Simulation summary

1. rhombohedral Ca4Pt3Ag [R-3m, #166]: DFT (r2SCAN) DOS at the Fermi level (SOC included) 0.24 per eV per atom
2. Sc2MgAu4Al [R-3m]: DFT (r2SCAN) DOS at the Fermi level (SOC included) 0.40 per eV per atom
3. trigonal TiTa3Mn8 [P3m1, #156]: DFT (r2SCAN) DOS at the Fermi level (SOC included) 0.74 per eV per atom, spin-orbit-corrected cohesive energy E_coh 4.52 eV atom⁻¹
4. orthorhombic Ta3PtN [Cmcm, #63]: DFT (r2SCAN) DOS at the Fermi level (SOC included) 0.54 per eV per atom, spin-orbit-corrected cohesive energy E_coh 7.34 eV atom⁻¹
5. hexagonal Y6WTe2 [P-62m, #189]: r2SCAN+rVV10 DOS at the Fermi level (SOC included) 0.78 per eV per atom
6. tetragonal Y5GeBi4 [I4/m, #87]: r2SCAN+rVV10 DOS at the Fermi level (SOC included) 0.23 per eV per atom
7. tetragonal Ta2Ru5AlB2 [P4/mbm, #127]: DFT (r2SCAN) DOS at the Fermi level (SOC included) 0.39 per eV per atom, spin-orbit-corrected cohesive energy E_coh 6.81 eV atom⁻¹
8. trigonal Ba3YSb2O9 [P-3m1, #164]: DFT (r2SCAN) DOS at the Fermi level (SOC included) 0.09 per eV per atom
9. hexagonal Lu5NiPb3 [P63/mcm, #193]: DFT (r2SCAN) DOS at the Fermi level (SOC included) 0.65 per eV per atom
10. hexagonal Y8Te [P-62m, #189]: DFT (r2SCAN) DOS at the Fermi level (SOC included) 0.86 per eV per atom
11. orthorhombic SrSn5Te7 [Cmcm, #63]: r2SCAN+rVV10 DOS at the Fermi level (SOC included) 0.47 per eV per atom
12. tetragonal HfP2 [P4/nmm, #129]: DFT (r2SCAN) DOS at the Fermi level (SOC included) 0.34 per eV per atom, spin-orbit-corrected cohesive energy E_coh 5.24 eV atom⁻¹
13. orthorhombic Mg3Pt2 [Immm, #71]: DFT (r2SCAN) DOS at the Fermi level (SOC included) 0.29 per eV per atom, spin-orbit-corrected cohesive energy E_coh 3.85 eV atom⁻¹
14. Sr8InBi5 [I-4]: r2SCAN+rVV10 DOS at the Fermi level (SOC included) 0.32 per eV per atom
15. tetragonal LaNbIr2Al [I-4m2, #119]: DFT (r2SCAN) DOS at the Fermi level (SOC included) 1.09 per eV per atom, spin-orbit-corrected cohesive energy E_coh 6.13 eV atom⁻¹
16. tetragonal Zn2Ga2Sn [I4/mmm, #139]: DFT (r2SCAN) DOS at the Fermi level (SOC included) 0.31 per eV per atom
17. tetragonal Ir2MoAl [P4/mmm, #123]: DFT (r2SCAN) DOS at the Fermi level (SOC included) 0.24 per eV per atom
18. trigonal Hf6ON2 [P-31m, #162]: DFT (r2SCAN) DOS at the Fermi level (SOC included) 0.63 per eV per atom, spin-orbit-corrected cohesive energy E_coh 6.91 eV atom⁻¹
19. Dy5Tl3 [I4/mcm]: DFT (r2SCAN) DOS at the Fermi level (SOC included) 0.56 per eV per atom
20. orthorhombic Zr3Ir4Ge2Si2 [Immm, #71]: DFT (r2SCAN) DOS at the Fermi level (SOC included) 0.53 per eV per atom
21. tetragonal LiHf2Al9 [P4/mmm, #123]: DFT (r2SCAN) DOS at the Fermi level (SOC included) 0.38 per eV per atom, spin-orbit-corrected cohesive energy E_coh 4.14 eV atom⁻¹
22. Pd12SnBi3 [P4/mmm]: DFT (r2SCAN) DOS at the Fermi level (SOC included) 0.66 per eV per atom
23. orthorhombic ZrPt4Zn3 [Pmma, #51]: DFT (r2SCAN) DOS at the Fermi level (SOC included) 0.22 per eV per atom, spin-orbit-corrected cohesive energy E_coh 4.57 eV atom⁻¹
24. tetragonal SrLa2Sn2 [P4/mbm, #127]: DFT (r2SCAN) DOS at the Fermi level (SOC included) 0.45 per eV per atom
25. Ta2W3Mo2 [R-3m]: DFT (r2SCAN) DOS at the Fermi level (SOC included) 0.37 per eV per atom
26. orthorhombic HfMoAl [Amm2, #38]: DFT (r2SCAN) DOS at the Fermi level (SOC included) 0.76 per eV per atom
27. orthorhombic Mg3Pd2Sn3 [Cmcm, #63]: DFT (r2SCAN) DOS at the Fermi level (SOC included) 0.43 per eV per atom
28. tetragonal Ti2CuAu [P4mm, #99]: DFT (r2SCAN) DOS at the Fermi level (SOC included) 0.53 per eV per atom
29. tetragonal Mg2MnReN4 [I-42m, #121]: DFT (r2SCAN) DOS at the Fermi level (SOC included) 0.27 per eV per atom
30. Y8ZnAs3Te4 [R-3m]: r2SCAN+rVV10 DOS at the Fermi level (SOC included) 0.22 per eV per atom
31. tetragonal RhPt12Sn3 [P4/mmm, #123]: DFT (r2SCAN) DOS at the Fermi level (SOC included) 0.73 per eV per atom
32. YCoSn3 [I4mm]: DFT (r2SCAN) DOS at the Fermi level (SOC included) 0.33 per eV per atom